With hybrid DFT (HSE06), we obtain for interstitial Os in diamond cubic Si in Fd-3m (charge 0, spin 1, about Td symmetry, nucleus: Si with 4 Si at 2.36 Å, 6.08 Å from the atom with the most spin, mean of 24 alike) (remark: the isotropic part lacks core polarization) a ²⁹Si HFC Axx (principal value of smallest magnitude) of -1.03 MHz, a middle principal silicon-29 HFC value by magnitude of -1.05 MHz and a ²⁹Si HF tensor principal value Aii (largest in magnitude) of -1.95 MHz. Calculations on a pair made of a substitutional Mg impurity at the Si site and a substitutional B impurity at the Si site in alpha-quartz O2Si in P3_221, #154 (charge 0, spin 1/2, about C1 symmetry, nucleus: Si with 4 O at 1.59 to 1.72 Å, 2.43 Å from the atom with the most spin) with hybrid DFT (HSE06) (remark: the isotropic part lacks core polarization) yield a ²⁹Si HFC Axx (principal value of smallest magnitude) of 10.9 MHz, a middle principal silicon-29 HFC value by magnitude of 12.5 MHz and a ²⁹Si HF tensor principal value Aii (largest in magnitude) of 13.3 MHz. Calculations on a substitutional Fe impurity at the Si site in β-N4Si3 (charge -1, spin 5/2, about Cs symmetry, nucleus: Si with 4 N at 1.68 to 1.75 Å, 3.01 Å from the atom with the most spin, mean of 3 alike) with hybrid DFT (HSE06) (remark: the isotropic part lacks core polarization) yield a ²⁹Si HFC Axx (principal value of smallest magnitude) of -1.60 MHz, a middle principal silicon-29 HFC value by magnitude of -2.00 MHz and a ²⁹Si HF tensor principal value Aii (largest in magnitude) of -3.39 MHz. With hybrid DFT (HSE06), we obtain for H in an interstitial position in 4H-CSi (4H polytype, charge 0, spin 1/2, about C3v symmetry, nucleus: Si with 4 C at 1.88 to 1.90 Å, 3.65 Å from the atom with the most spin, mean of 3 alike) (remark: this charge is never the stable one; the isotropic part lacks core polarization) a ²⁹Si HFC Axx (principal value of smallest magnitude) of -8.01 MHz, a middle principal silicon-29 HFC value by magnitude of -8.20 MHz and a ²⁹Si HF tensor principal value Aii (largest in magnitude) of -10.1 MHz.